Relaxed structures from a DFT study of these cases:
- tricarbonyl(trimethylenemethane)ruthenium adsorbed on a full inhibitor layer of (dimethylamino)dimethyl(octyl)silane (bound by SiMe2(nOct)(NMe2) → SiC12H28N* + ½ H2; 1.3 per nm²) on bare Cu(111)
- the reaction Ru(tmm)(CO)3 → Ru(tmm)(CO)2* + CO* (Ru(tmm)(CO)3 = tricarbonyl(trimethylenemethane)ruthenium) at a full inhibitor layer of (dimethylamino)dimethyl(octyl)silane (bound by SiMe2(nOct)(NMe2) → SiC12H28N* + ½ H2; 1.3 per nm²) on bare Cu(111)
- tricarbonyl(trimethylenemethane)ruthenium adsorbed on a full inhibitor layer of (dimethylamino)dimethyl(octyl)silane (bound by SiMe2(nOct)(NMe2) → SiC12H28N* + ½ H2; 1.3 per nm²), less one molecule per cell, on bare Cu(111)
- the reaction Ru(tmm)(CO)3 → Ru(tmm)(CO)2* + CO* (Ru(tmm)(CO)3 = tricarbonyl(trimethylenemethane)ruthenium) at a full inhibitor layer of (dimethylamino)dimethyl(octyl)silane (bound by SiMe2(nOct)(NMe2) → SiC12H28N* + ½ H2; 1.3 per nm²), less one molecule per cell, on bare Cu(111)

They can include metastable forms and reference structures, such as a clean host or a free molecule. Learned potentials proposed many of the starting structures, and made any amorphous part.

A slab (C19Cu108H34NO3RuSi), relaxed in r2SCAN+rVV10 with the first 54 atoms held:
167
Lattice="13.0813 0 0 -6.5407 11.3288 0 0 0 25" pbc="T T F"
Cu 2.907 0 6
Cu 7.267 0 6
Cu 11.628 0 6
Cu 0.727 1.259 6
Cu 5.087 1.259 6
Cu 9.448 1.259 6
Cu -1.454 2.518 6
Cu 2.907 2.518 6
Cu 7.267 2.518 6
Cu 0.727 3.776 6
Cu 5.087 3.776 6
Cu 9.448 3.776 6
Cu -1.454 5.035 6
Cu 2.907 5.035 6
Cu 7.267 5.035 6
Cu -3.634 6.294 6
Cu 0.727 6.294 6
Cu 5.087 6.294 6
Cu -1.454 7.553 6
Cu 2.907 7.553 6
Cu 7.267 7.553 6
Cu -3.634 8.811 6
Cu 0.727 8.811 6
Cu 5.087 8.811 6
Cu -5.814 10.07 6
Cu -1.453 10.07 6
Cu 2.907 10.07 6
Cu 1.454 0 8.056
Cu 5.814 0 8.056
Cu 10.174 0 8.056
Cu -0.727 1.259 8.056
Cu 3.634 1.259 8.056
Cu 7.994 1.259 8.056
Cu 1.454 2.518 8.056
Cu 5.814 2.518 8.056
Cu 10.174 2.518 8.056
Cu -0.727 3.776 8.056
Cu 3.634 3.776 8.056
Cu 7.994 3.776 8.056
Cu -2.907 5.035 8.056
Cu 1.454 5.035 8.056
Cu 5.814 5.035 8.056
Cu -0.727 6.294 8.056
Cu 3.634 6.294 8.056
Cu 7.994 6.294 8.056
Cu -2.907 7.553 8.056
Cu 1.454 7.553 8.056
Cu 5.814 7.553 8.056
Cu -5.087 8.811 8.056
Cu -0.727 8.811 8.056
Cu 3.634 8.811 8.056
Cu -2.907 10.07 8.056
Cu 1.454 10.07 8.056
Cu 5.814 10.07 8.056
Cu 13.077 0.002 10.107
Cu 2.161 1.221 10.119
Cu 6.539 1.246 10.076
Cu 10.898 1.251 10.094
Cu 0.007 2.49 10.118
Cu 4.348 2.502 10.064
Cu 8.718 2.509 10.089
Cu 2.187 3.783 10.134
Cu 6.542 3.774 10.088
Cu 10.892 3.77 10.081
Cu -0.008 5.023 10.083
Cu 4.34 5.035 10.14
Cu 8.7 5.034 10.108
Cu -2.177 6.303 10.114
Cu 2.187 6.258 10.129
Cu 6.527 6.276 10.079
Cu -0.022 7.541 10.114
Cu 4.355 7.524 10.108
Cu 8.707 7.554 10.133
Cu -2.195 8.791 10.134
Cu 2.157 8.793 10.093
Cu 6.529 8.79 10.088
Cu -4.362 10.048 10.117
Cu -0.008 10.057 10.082
Cu 4.347 10.056 10.08
Cu -2.188 11.31 10.078
Cu 2.178 11.318 10.083
Cu 7.274 -0.001 12.1
Cu 5.103 1.24 12.081
Cu 9.428 1.25 12.122
Cu 2.917 2.476 12.082
Cu 7.271 2.494 12.127
Cu 11.594 2.514 12.12
Cu 5.098 3.707 12.06
Cu 0.713 3.77 12.113
Cu 9.43 3.762 12.125
Cu -1.461 5.004 12.107
Cu 0.724 6.266 12.105
Cu 9.44 6.252 12.115
Cu 7.228 7.528 12.132
Cu 2.877 7.552 12.107
Cu 0.712 8.8 12.148
Cu 5.05 8.832 12.095
Cu 7.23 10.039 12.097
Cu -1.423 10.084 12.115
Cu 2.875 10.064 12.116
Cu 5.045 11.319 12.114
Cu 0.72 1.234 12.231
Cu 7.238 5.016 12.168
Cu 5.097 6.298 12.182
Cu -3.669 8.78 12.248
Cu -3.599 11.278 12.162
Cu -1.454 7.531 12.258
Cu 2.932 5.003 12.354
C 0.808 1.094 14.044
C 6.011 6.143 13.979
H 6.613 5.258 14.25
H 6.593 7.005 14.335
H 2.882 7.823 14.367
Ru -2.098 9.072 14.397
H 3.15 2.754 14.463
C -3.957 8.753 14.544
H 5.007 9.168 14.492
H 4.708 0.66 14.604
H 4.812 3.356 14.559
N 3.31 4.865 14.551
C -1.416 7.312 14.554
H 2.721 10.159 14.604
H 0.305 10.738 14.623
H 11.135 0.446 14.652
H 10.425 2.998 14.75
H 8.759 1.179 14.762
H 1.306 4.252 14.818
H 9.498 5.451 14.805
C 3.79 3.519 14.92
H 1.543 5.997 14.853
H 7.981 3.51 15.016
O -0.967 6.354 15.034
O 8.069 8.656 15.024
Si 4.512 6.112 15.089
O 0.873 1.014 15.185
C 1.976 5.048 15.16
C 3.566 7.72 15.23
C -0.175 9.984 15.235
C -2.269 11.209 15.219
C 4.354 9.023 15.371
C 3.39 10.196 15.482
H 3.298 0.091 15.646
C 10.528 0.263 15.553
C 9.421 1.308 15.634
C 9.877 2.759 15.676
H 0.479 9.235 15.666
C 8.699 3.717 15.825
C 9.098 5.185 15.791
C -1.388 10.32 15.909
H 3.772 3.373 16.008
H 8.249 5.843 15.991
H 2.903 7.612 16.101
H 5.025 8.987 16.238
H 2.022 5.008 16.258
H 11.208 0.354 16.409
H 2.739 10.038 16.352
H 8.797 1.099 16.514
H 10.586 2.913 16.499
H 9.876 5.402 16.527
C -2.019 9.246 16.603
H 8.175 3.492 16.762
H 5.721 4.76 16.82
C 5.086 5.648 16.816
H -2.996 9.403 17.044
H -1.406 8.48 17.061
H 5.68 6.474 17.217
H 4.254 5.479 17.506

A slab (C12Cu108H28NSi), relaxed in r2SCAN+rVV10 with the first 54 atoms held:
150
Lattice="13.0813 0 0 -6.5407 11.3288 0 0 0 25" pbc="T T F"
Cu 2.907 0 6
Cu 7.267 0 6
Cu 11.628 0 6
Cu 0.727 1.259 6
Cu 5.087 1.259 6
Cu 9.448 1.259 6
Cu -1.454 2.518 6
Cu 2.907 2.518 6
Cu 7.267 2.518 6
Cu 0.727 3.776 6
Cu 5.087 3.776 6
Cu 9.448 3.776 6
Cu -1.454 5.035 6
Cu 2.907 5.035 6
Cu 7.267 5.035 6
Cu -3.634 6.294 6
Cu 0.727 6.294 6
Cu 5.087 6.294 6
Cu -1.454 7.553 6
Cu 2.907 7.553 6
Cu 7.267 7.553 6
Cu -3.634 8.811 6
Cu 0.727 8.811 6
Cu 5.087 8.811 6
Cu -5.814 10.07 6
Cu -1.453 10.07 6
Cu 2.907 10.07 6
Cu 1.454 0 8.056
Cu 5.814 0 8.056
Cu 10.174 0 8.056
Cu -0.727 1.259 8.056
Cu 3.634 1.259 8.056
Cu 7.994 1.259 8.056
Cu 1.454 2.518 8.056
Cu 5.814 2.518 8.056
Cu 10.174 2.518 8.056
Cu -0.727 3.776 8.056
Cu 3.634 3.776 8.056
Cu 7.994 3.776 8.056
Cu -2.907 5.035 8.056
Cu 1.454 5.035 8.056
Cu 5.814 5.035 8.056
Cu -0.727 6.294 8.056
Cu 3.634 6.294 8.056
Cu 7.994 6.294 8.056
Cu -2.907 7.553 8.056
Cu 1.454 7.553 8.056
Cu 5.814 7.553 8.056
Cu -5.087 8.811 8.056
Cu -0.727 8.811 8.056
Cu 3.634 8.811 8.056
Cu -2.907 10.07 8.056
Cu 1.454 10.07 8.056
Cu 5.814 10.07 8.056
Cu 2.17 1.24 10.084
Cu 6.537 1.247 10.09
Cu 10.895 1.25 10.098
Cu -0.002 2.506 10.088
Cu 4.352 2.501 10.08
Cu 8.718 2.508 10.095
Cu 2.192 3.786 10.137
Cu 6.541 3.775 10.094
Cu 10.892 3.767 10.097
Cu -0.005 5.021 10.091
Cu 8.699 5.028 10.119
Cu -2.185 6.284 10.091
Cu 2.19 6.258 10.14
Cu 6.529 6.281 10.099
Cu -0.002 7.539 10.092
Cu 4.365 7.524 10.12
Cu 8.705 7.537 10.105
Cu -2.186 8.796 10.096
Cu 2.174 8.796 10.089
Cu 6.536 8.792 10.1
Cu -4.365 10.055 10.093
Cu -0.007 10.058 10.097
Cu 4.349 10.059 10.09
Cu -2.188 11.31 10.094
Cu 2.17 11.321 10.095
Cu 6.533 11.315 10.092
Cu 4.344 5.039 10.152
Cu 0.718 1.241 12.129
Cu 5.086 1.214 12.121
Cu 9.44 1.246 12.134
Cu 2.892 2.461 12.096
Cu 7.27 2.484 12.132
Cu 11.618 2.507 12.128
Cu 5.094 3.698 12.073
Cu 0.704 3.753 12.118
Cu 9.431 3.766 12.14
Cu -1.462 5.022 12.125
Cu 0.705 6.279 12.12
Cu 9.452 6.281 12.127
Cu -1.46 7.538 12.137
Cu 2.889 7.553 12.111
Cu -3.639 8.792 12.142
Cu 0.712 8.793 12.13
Cu 5.078 8.835 12.108
Cu -1.464 10.045 12.139
Cu 2.888 10.067 12.123
Cu 7.267 10.062 12.134
Cu -3.642 11.299 12.133
Cu 0.715 11.306 12.137
Cu 5.085 11.326 12.127
Cu 7.246 5.019 12.182
Cu 5.118 6.294 12.217
Cu 7.273 7.554 12.151
Cu 2.915 5.003 12.363
C 5.921 6.083 14.06
H 6.512 5.19 14.322
H 6.52 6.942 14.402
H 2.85 7.882 14.357
H 2.956 2.75 14.484
N 3.176 4.86 14.549
H 5.083 9.02 14.505
H 4.635 3.309 14.559
H 9.584 3.966 14.612
H 2.952 10.312 14.617
H 11.693 0.181 14.682
H 9.553 1.452 14.657
H -1.37 2.709 14.717
H -1.366 5.283 14.741
H 1.163 4.283 14.832
H 1.43 6.031 14.845
C 3.621 3.502 14.927
Si 4.39 6.082 15.121
C 1.846 5.073 15.159
C 3.505 7.726 15.232
C 4.413 8.945 15.381
C 10.185 3.976 15.538
H -2.692 6.146 15.512
C 3.621 10.24 15.493
C 11.018 0.165 15.554
C 10.191 1.441 15.557
C 11.026 2.711 15.582
C -2.07 5.251 15.583
H 3.609 3.369 16.016
H 2.822 7.674 16.09
H 5.074 8.834 16.25
H 1.903 5.045 16.256
H 11.669 0.134 16.437
H 9.499 1.434 16.41
H 9.462 3.963 16.362
H 2.958 10.19 16.366
H -1.414 2.72 16.474
H -1.487 5.312 16.507
H 5.489 4.717 16.919
C 4.87 5.615 16.877
H 5.455 6.433 17.305
H 4.003 5.463 17.526
